Crystal  Symmetry  System  Theory  Remark  Result  experimental value
monoclinic Bi3SbTe6  Cm, No. 8  -  r2SCAN+rVV10  doubtful: it includes the strain energy of another functional's geometry  energy of mixing from Bi2Te3 and Sb2Te3 in the R3m structure 1.241 meV/atom  -
monoclinic TaMo5  P2/m, No. 10  +2% uniaxial strain parallel to [100]  PBEsol  doubtful: it relaxed to a cell whose proportions differ from the given one's by over 8%  volume 15.8 Å³ per atom  -
YZrF6  Fm-3m  +1.5% uniaxial strain along [110], other dimensions held  HSE06  -  lowest optical phonon at the zone centre (negative if imaginary) -272.6 cm⁻¹  -
monoclinic Bi4Se4IBr2Cl  Cm, No. 8  -  SevenNet-l3i5+D3(BJ) (machine-learned potential)  -  formation energy -0.65 eV per atom  -
rhombohedral TlErTe2  R-3m, No. 166  -  LDA  not the ground state  density of states within about 0.2 eV of the Fermi level 4.467 states/eV per atom; mean Fermi velocity 0.403 10⁵ m/s; spin polarisation near the Fermi level -93.82 %; largest spin moment on one atom 2.522 μB  -
La6As3PSe2  C2  -  r²SCAN  -  density 5.951 g/cm³; mean distance to the nearest neighbour 3.035 Å; lattice constant a 7.521 Å; lattice constant b 13.06 Å; lattice constant c 7.517 Å; β of the conventional cell 109.5 °  -
hexagonal WSi2  -  +2% (10-10) biaxial strain  r²SCAN  -  lattice constant c 6.741 Å; density 9.659 g/cm³; mean distance to the nearest neighbour 2.595 Å; shortest distance from W to its first shell of neighbours 2.607 Å; longest distance from W to its first shell of neighbours 2.703 Å; strain normal to the (10-10) plane -0.893 %  unstrained WSi2 (CrSi2 type (C40), P6222): density 10.12 g/cm³ (X-ray density); unstrained WSi2 (hexagonal, P6222): a = 4.614, c = 6.414 Å
δ-WN  -  -  LDA  -  density of states within about 0.2 eV of the Fermi level 0.475 states/eV per atom; mean Fermi velocity 7.548 10⁵ m/s  -
cubic Co4MnFe3  Im-3m, No. 229  -  PBEsol  -  formation energy -0.02 eV per atom  -
hexagonal PdCu2Sn2  P-6m2, No. 187  -  PET-OMat-S (machine-learned potential)  -  shear modulus (Hill average) 28.16 GPa; Young's modulus (Hill average) 76.98 GPa; elastic constant C11 142.2 GPa; elastic constant C12 99.81 GPa; elastic constant C13 49.06 GPa; elastic constant C33 188.4 GPa  -
monoclinic InGaAl4N3P3  Cm, No. 8  -  r²SCAN  -  calculated band gap 0.61 eV  -
tetragonal CuAl3Sb2Te2  P-4m2, No. 115  -  HSE06  -  formation energy -0.39 eV per atom  -
Mg5ZnO6  R32  -0.5% biaxial strain in the (0001) plane  rigid-ion Morse (force field)  -  volume 11.1 Å³ per atom  -
orthorhombic Al2NP  Pmn21, No. 31  +2% biaxial strain in (001), no Poisson relaxation  r2SCANh  -  calculated smallest direct gap 1.125 eV  -
triclinic CsSiS3  P-1, No. 2  -  r²SCAN  -  lattice constant a 6.213 Å; lattice constant b 7.027 Å; lattice constant c 7.790 Å; density 3.009 g/cm³; mean distance to the nearest neighbour 2.422 Å; shortest distance from S to its first shell of neighbours 2.144 Å  -
monoclinic MgCd2HgTe4  Pm, No. 6  -  r²SCAN  -  electron effective mass 0.09 electron masses  -
ZrTaAs2  P-6m2  -  PET-OMat-S (machine-learned potential)  -  bulk modulus 133 GPa  -
cubic Cs2CdSnBr6  Fm-3m, No. 225  -  PBEsol+D3  -  formation energy -1.53 eV per atom  -
Y2Sc2Si2N  I4/mmm  -  LDA  -  formation energy -1.30 eV per atom  -
trigonal In3Ga3As4P2  P3m1, No. 156  -  r2SCAN+D3(BJ)-ATM+SOC  doubtful: the gap is so narrow that the bands may be inverted  electron effective mass 0.05 electron masses  -
orthorhombic In2Al3As3Bi2  Imm2, No. 44  in the In2Al3As3Sb2 lattice  SevenNet-0 (machine-learned potential)  without LO-TO splitting  highest zone-center phonon 306 cm⁻¹  -
rhombohedral Ba3In4O9  R3, No. 146  -  PBEsol  -  elastic constant C33 219.2 GPa; elastic constant C44 29.59 GPa; Poisson's ratio (Hill average) 0.327; longitudinal speed of sound in a polycrystal 5.059 km/s; transverse speed of sound in a polycrystal 2.564 km/s; elastic Debye temperature 344.7 K  -
rhombohedral Ba2AgCu  R3m, No. 160  -  HSE06  -  density of states within about 0.2 eV of the Fermi level 0.593 states/eV per atom; mean Fermi velocity 4.367 10⁵ m/s  -
CsO3  P21  -  MS1  doubtful: it includes the strain energy of another functional's geometry  formation energy -0.60 eV per atom  -
monoclinic InSbS2Se  P21/m, No. 11  -  rVV10  -  volume 27.3 Å³ per atom  -
zinc-blende CdSe  F-43m, No. 216  +3% (111) biaxial strain  WC  -  energy relative to the unstrained cell 12.96 meV/atom; mean in-plane stress, positive in tension 2.417 GPa  -
tetragonal AcAgOS  P4/nmm, No. 129  -  MACE-MPA-0+D3(BJ) (machine-learned potential)  without LO-TO splitting  highest zone-center phonon 456 cm⁻¹  -
3R-Ta2CS2  -  -  rVV10  -  density of states within about 0.2 eV of the Fermi level 0.286 states/eV per atom  -
CdTe  -  -  r²SCAN  -  mean lattice thermal conductivity at 300 K 6.376 W/(m K); mean lattice thermal conductivity at 300 K with a single isotope of each element 6.512 W/(m K)  thermal conductivity 6.3 W/(m K)
monoclinic KNaZnO2  C2/c, No. 15  -  r2SCAN+D3(BJ)  -  formation energy -1.56 eV per atom  -
triclinic AgCuCdSnSeS3  P1, No. 1  -  PBEsol  -  volume 22.9 Å³ per atom  -
monoclinic LuScSi2O7  C2, No. 5  -  MACE-MPA-0 (machine-learned potential)  -  volume 12.3 Å³ per atom  -